When orthorhombic Ag2BaCu2EuGe4 (C222) (-1% uniaxial strain along [001]) is calculated with PBEsol, the average DOS within approximately ±0.2 eV of the Fermi level is 0.747 states/eV per atom, the electron spin polarization in an energy window around E_F is 55.40 %, the largest local spin magnetic moment μ_spin is 6.741 μB, the E_strain is 0.457 meV/atom and the uniaxial tensile stress (negative in compression) is -0.774 GPa. We ran rev-vdW-DF2 on triclinic CF5NS2 (P-1) (+2% biaxial strain in the (100) plane, other dimensions held) and found that its E_strain is 0.550 meV/atom and its average of the two in-plane principal stresses (tension taken as positive) is 0.348 GPa. We ran SevenNet-l3i5 (machine-learned potential) on tetragonal CdO3Pb2 (I4/mmm) and found that its average volume per atom is 17.6 Å³ per atom. When monoclinic As4S3Se2 (C2/c) is calculated with rev-vdW-DF2, the formation enthalpy is -0.08 eV per atom. When rhombohedral Mn2Sb3 (R-3c) is calculated with PBEsol, the average DOS within approximately ±0.2 eV of the Fermi level is 0.731 states/eV per atom, the electron spin polarization in an energy window around E_F is -28.67 % and the largest local spin magnetic moment μ_spin is 1.774 μB. When ε-I4Te (+1.5% uniaxial strain along [001]) is calculated with rev-vdW-DF2, the average electron effective mass is 1.06 m_e. When cubic double perovskite O6Pb2ScTa is calculated with MVS, the direction-averaged hole mass m_h (harmonic mean) is 0.466 m_e. We ran PBEsol on tetragonal Hf3O8Zr (P-4m2) (-2% biaxial strain in the (110) plane) and found that its a-axis length is 3.540 Å, its cell parameter along the c axis is 10.08 Å, its theoretical density is 9.927 g/cc, its avg. NN distance r_NN is 2.063 Å, its minimum first-shell distance around Zr is 2.071 Å and its distance from zirconium to the furthest atom in its first coordination sphere is 2.071 Å. When tetragonal Au4Ba2GaZn3 (P-4m2) (+3% biaxial strain in the (001) plane) is calculated with LDA, the calculated E_gap is 0.00 eV. When Ta4Pd4AgAu3 (C2) is calculated with PET-OMat-S (machine-learned potential), the K_0 is 183 GPa. When TaTcIrAl (P42/mmc) is calculated with optB88-vdW, the average DOS within approximately ±0.4 eV of the Fermi level is 0.176 states/eV per atom. When monoclinic Gd4PSnTe2 (P2/m) (P2/m order with 46% unlike pairs) is calculated with HSE06, the calculated E_gap is 0.00 eV. We ran HSE06 on Si8C2SnGe5 (Fmm2) (+2.25% shear strain between [100] and [010]) and found that its calculated E_gap is 0.00 eV. When tetragonal Bi3Li4SbSr4 (I4mm) (-0.75% uniaxial strain along [100]) is calculated with r2SCAN, the average volume per atom is 28.9 Å³ per atom. We ran GFN1-xTB (tight binding) on tetragonal Al2AsGaP2 (I4mm) (remark: without LO-TO splitting) and found that its top zone-centre optical mode is 263 cm-1. When orthorhombic CoRhScSi2 (F222) is calculated with SevenNet-0 (machine-learned potential), the polycrystalline shear wave velocity is 2.769 km s⁻¹ and the θ_D from elastic constants is 379.0 K. When tetragonal Bi4Pt4Ti3 (I-42m) is calculated with r2SCAN, the average volume per atom is 22.9 Å³ per atom. When cubic Ca2GeZn (Fm-3m) is calculated with HSE06, the calculated E_gap is 0.00 eV. When Na3Ag3As2 (R-3m) (+1.2% uniaxial strain along [1-100]) is calculated with HSE06, the calculated E_gap is 0.86 eV. When Ag4AlSnSb2 (P-4m2) is calculated with PBEsol, the theoretical density is 8.379 g/cc, the avg. NN distance r_NN is 2.950 Å, the a-axis length is 4.223 Å, the cell parameter along the c axis is 9.121 Å and the average of the 12 shortest interatomic distances from the Al site is 3.028 Å. We ran vdW-DF3-opt2 on ZrPtPb (F-43m) and found that its lowest zone-center optical phonon frequency (negative if imaginary) is 140.6 cm-1. When tetragonal Hf2InOs (P4/mmm) (on the lattice of Hf2FeIn) is calculated with LDA, the average DOS within approximately ±0.2 eV of the Fermi level is 0.683 states/eV per atom. When tetragonal MnPd9V2 (P4/mmm) is calculated with PBEsol, the lowest zone-center optical phonon frequency (negative if imaginary) is 82.54 cm-1. We ran optB88-vdW on tetragonal Ga2Ir2Mg (P4/mbm) (at 6 GPa) and found that its average DOS within approximately ±0.2 eV of the Fermi level is 0.249 states/eV per atom. We ran SevenNet-0 (machine-learned potential) on tetragonal CrN3NbTi (I4mm) (remark: not the ground state) and found that its K_0 is 283 GPa. When tetragonal Ni5Sn2 (P4/mmm) is calculated with MACE-MPA-0 (machine-learned potential), the K_0 is 137 GPa. We ran HSE06 on monoclinic C4H14Cl2CoN2O6 (P21/c) and found that its net magnetic moment μ is 0.10 μB per atom. When Sr2RuFeO6 (C2/m) (-0.5% uniaxial strain along [100]) is calculated with HSE06, the lattice parameter b is 5.539 Å, the cell parameter along the c axis is 5.558 Å, the theoretical density is 5.931 g/cc, the avg. NN distance r_NN is 2.064 Å, the minimum first-shell distance around O is 1.933 Å and the distance from oxygen to the furthest atom in its first coordination sphere is 2.001 Å. We ran TASK on monoclinic InNa4S8ScY2 (C2/m) and found that its onset of the high-absorption region (α ≥ 10/μm) is 3.680 eV, its reflectance R at λ = 589 nm is 14.94 %, its 589 nm refractive index is 2.260, its optical extinction coefficient at a wavelength of 589 nm is 0.000, its 193 nm refractive index is 2.081 and its optical extinction coefficient at a wavelength of 193 nm is 0.997. We ran r2SCAN on In3BAs2Sb2 (P3m1) and found that its theoretical density is 5.528 g/cc, its avg. NN distance r_NN is 2.526 Å, its a-axis length is 4.263 Å, its cell parameter along the c axis is 14.29 Å and its average of the 4 shortest interatomic distances from the B site is 2.424 Å. We ran r2SCAN+rVV10 on monoclinic CoNi3Ti4 (Cm) (Cm order with 50% unlike pairs) and found that its average DOS within approximately ±0.4 eV of the Fermi level is 0.733 states/eV per atom. When orthorhombic FeO4Ru (Imm2) is calculated with PBEsol, the average volume per atom is 9.4 Å³ per atom.